Computed values

| compound | theory | remark | Allen–Feldman thermal conductivity κAF at 300 K [W m⁻¹ K⁻¹] | heat diffusivity at 300 K [mm²/s] |
|---|---|---|---|---|
| melt-quenched amorphous lithium-niobium-oxygen (20 at.% Li, 20 at.% Nb and 60 at.% O) | r2SCAN+rVV10 | a learned potential made the glass; this method failed its lab check; its conductivities tend to be low | 0.814 | 0.336 |
| amorphous Ge21S61Te18 | r2SCAN+rVV10 | a learned potential made the glass; this method failed its lab check; its conductivities tend to be low | 0.154 | 0.121 |
| melt-quenched amorphous Te₀.₇₆Sb₀.₁₄Sn₀.₁ | r2SCAN+rVV10 | a learned potential made the glass; this method failed its lab check; its conductivities tend to be low | 0.159 | 0.138 |
| amorphous Zr50Ti33Bi17 oxide | r2SCAN+rVV10 | a learned potential made the glass; this method failed its lab check; its conductivities tend to be low | 0.922 | 0.372 |
| melt-quenched amorphous Se₀.₇Sb₀.₂₄Ge₀.₀₆ | r2SCAN+rVV10 | a learned potential made the glass; this method failed its lab check; its conductivities tend to be low | 0.147 | 0.113 |
| melt-quenched amorphous Te₀.₆₆Ge₀.₁₈Ga₀.₁₆ | r2SCAN+rVV10 | a learned potential made the glass; this method failed its lab check; its conductivities tend to be low | 0.135 | 0.112 |
| amorphous Sn39Ga37In24 oxide | r2SCAN+rVV10 | a learned potential made the glass; this method failed its lab check; its conductivities tend to be low | 0.844 | 0.332 |
| melt-quenched amorphous Ta₀.₇₂Ba₀.₂₈Ox | r2SCAN+rVV10 | a learned potential made the glass; this method failed its lab check; its conductivities tend to be low | 0.537 | 0.259 |